Computed values

| Compound | Symmetry | Case | Functional | Remark | Result |
|---|---|---|---|---|---|
| Ti<sub>4</sub>Ga<sub>5</sub>Sn | P4/m | - | SOGGA11 | - | DOS within ~0.4 eV of E<sub>F</sub> 0.546 states/eV per atom |
| Fe5Al8 | I-43m | Sn substituting for Fe (12-fold site), 1 in 10 | r2SCAN+rVV10 | - | DOS within ~0.4 eV of E<sub>F</sub> 0.394 states/eV per atom; degree of spin polarisation around E<sub>F</sub> -30.89 %; M<sub>tot</sub> per cell 14.13 Bohr magnetons; maximum local spin moment 2.091 Bohr magnetons |
| TaW2MoGe8 | Pm | neutral Ge vacancy (site 5 of 8), 24-atom cell | v2-sregTM | - | DOS within ~0.4 eV of E<sub>F</sub> 0.353 states/eV per atom |
| In<sub>2</sub>GaTe<sub>3</sub> | P-3m1 | - | r2SCAN | - | DOS within ~0.4 eV of E<sub>F</sub> 0.425 states/eV per atom |
| WMo4N5 | P-6m2 | O substituting for N (site 3 of 3), 1 in 20 | PBEsol | - | DOS within ~0.4 eV of E<sub>F</sub> 0.547 states/eV per atom |
| CaIn<sub>2</sub>SnTe<sub>4</sub> | P2/m | - | HSE06 | - | DOS within ~0.4 eV of E<sub>F</sub> 0.382 states/eV per atom |
| ScAg<sub>3</sub>Al<sub>2</sub> | P6<sub>3</sub>/mmc | substitutional Nb on the Sc site (Nb<sub>Sc</sub>), 1 in 6 | mBEEF | - | DOS within ~0.4 eV of E<sub>F</sub> 0.394 states/eV per atom |
| La<sub>5</sub>Ag<sub>2</sub>In | I4/mcm | neutral In vacancy (V<sub>In</sub>), 32-atom cell | r2SCAN+SOC | - | DOS within ~0.4 eV of E<sub>F</sub> 1.222 states/eV per atom |
| Ba2Al | P-62m | Sn substituting for Al (3-fold site), 11.1% Sn | optB88-vdW | - | DOS within ~0.4 eV of E<sub>F</sub> 1.095 states/eV per atom |
| TaMoS<sub>3</sub>Te | P2/m | - | rVV10 | - | DOS within ~0.4 eV of E<sub>F</sub> 0.510 states/eV per atom |
| Ta6WC7 | C2/m | - | r2SCAN+SOC | - | DOS within ~0.4 eV of E<sub>F</sub> 0.335 states/eV per atom |
| scandium digermanide | C2/c | - | r2SCAN | - | DOS within ~0.4 eV of E<sub>F</sub> 0.381 states/eV per atom |
| Ti<sub>10</sub>Ge<sub>3</sub>Si<sub>3</sub> | Amm2 | neutral Ti vacancy (V<sub>Ti</sub>) (next to 2 Ge, 3 Si and 10 Ti), 32-atom cell | r2SCAN+SOC | - | DOS within ~0.4 eV of E<sub>F</sub> 0.657 states/eV per atom |
| LaZnAl | Imm2 | - | LDA | doubtful: the average over energy may be far from the value at the Fermi level itself, and can even change the other way | DOS within ~0.4 eV of E<sub>F</sub> 0.620 states/eV per atom |
| MnGa<sub>3</sub> | P4<sub>2</sub>/mnm | neutral Ga vacancy (V<sub>Ga</sub>) (2-fold site), 32-atom cell | r2SCAN | doubtful | DOS within ~0.4 eV of E<sub>F</sub> 0.364 states/eV per atom; degree of spin polarisation around E<sub>F</sub> 2.32 %; M<sub>tot</sub> per cell 4.753 Bohr magnetons; maximum local spin moment 1.865 Bohr magnetons |
| Zn<sub>3</sub>Al | P4/mmm | neutral Al vacancy (V<sub>Al</sub>), 32-atom cell | HSE06 | - | DOS within ~0.4 eV of E<sub>F</sub> 0.242 states/eV per atom |
| LaPd<sub>7</sub> | Fm-3m | substitutional Zr on the La site (Zr<sub>La</sub>), 1 in 4 | MN15-L | - | DOS within ~0.4 eV of E<sub>F</sub> 0.897 states/eV per atom |
| TiNiC | P-62m | substitutional Si on the C site (Si<sub>C</sub>) (next to 3 Ni and 6 Ti), 1 in 9 | LDA | - | DOS within ~0.4 eV of E<sub>F</sub> 0.541 states/eV per atom |
| Ge<sub>2</sub>Si<sub>3</sub>C<sub>5</sub> | P1 | substitutional Ga on the Ge site (Ga<sub>Ge</sub>) (next to 1 C), 1 in 8 | HSE06 | - | DOS within ~0.4 eV of E<sub>F</sub> 0.073 states/eV per atom |
| W<sub>2</sub>Mo<sub>4</sub>C<sub>5</sub>Si | P3m1 | substitutional Sb on the Si site (Sb<sub>Si</sub>), 1 in 4 | r2SCAN+SOC | - | DOS within ~0.4 eV of E<sub>F</sub> 0.349 states/eV per atom |
| La<sub>2</sub>Pd<sub>3</sub>CuAl<sub>4</sub> | P-4m2 | - | PBEsol | - | DOS within ~0.4 eV of E<sub>F</sub> 0.719 states/eV per atom |
| Zr<sub>3</sub>FeAl<sub>3</sub>Si<sub>2</sub> | P31m | neutral Si vacancy (V<sub>Si</sub>), 27-atom cell | HSE06 | - | DOS within ~0.4 eV of E<sub>F</sub> 0.400 states/eV per atom |
| Ba<sub>3</sub>Nb<sub>2</sub>S<sub>7</sub> | I4/mmm | neutral Ba vacancy (V<sub>Ba</sub>) (12-fold site), 24-atom cell | rev-vdW-DF2 | doubtful: the average over energy may be far from the value at the Fermi level itself, and can even change the other way | DOS within ~0.4 eV of E<sub>F</sub> 0.266 states/eV per atom |
| W<sub>3</sub>MoC<sub>2</sub> | P2/m | neutral C vacancy (V<sub>C</sub>) (site 3 of 4), 36-atom cell | mBEEF | - | DOS within ~0.4 eV of E<sub>F</sub> 0.489 states/eV per atom |
| Y<sub>3</sub>IrPd<sub>2</sub>Al<sub>3</sub> | P31m | neutral Y-on-Al antisite defect (Y<sub>Al</sub>), 27-atom cell | r2SCAN | - | DOS within ~0.4 eV of E<sub>F</sub> 0.652 states/eV per atom |
| MgYIr4 | F-43m | Pt substituting for Ir, 25% Pt | HSE12s | - | DOS within ~0.4 eV of E<sub>F</sub> 0.590 states/eV per atom |
| Sc<sub>4</sub>InBiN<sub>2</sub> | Amm2 | - | BEEF-vdW | - | DOS within ~0.4 eV of E<sub>F</sub> 0.494 states/eV per atom |
| Mg<sub>12</sub>AuIn<sub>3</sub> | P4/mmm | - | mBEEF | - | DOS within ~0.4 eV of E<sub>F</sub> 0.414 states/eV per atom |
| D03 Fe<sub>3</sub>Ga | Fm-3m | substitutional Hg on the Ga site (Hg<sub>Ga</sub>), 25% Hg | LDA (VWN) | doubtful: the average over energy may be far from the value at the Fermi level itself, and can even change the other way | DOS within ~0.4 eV of E<sub>F</sub> 1.032 states/eV per atom; degree of spin polarisation around E<sub>F</sub> -26.68 % |
| CaPd<sub>2</sub>P<sub>2</sub> | P2/m | - | MS1 | - | DOS within ~0.4 eV of E<sub>F</sub> 0.343 states/eV per atom |
| Pt<sub>2</sub>BiSb | P-6m2 | neutral Pt interstitial (Pt<sub>i</sub>), 32-atom cell | MS-PBEl | - | DOS within ~0.4 eV of E<sub>F</sub> 0.494 states/eV per atom |
| tungsten rhenium selenide (W3ReSe8) | No. 44 | point defect S_Se (site 4 of 4), 1 in 16 | GFN1-xTB (tight binding) | - | DOS within ~0.4 eV of E<sub>F</sub> 0.201 states/eV per atom |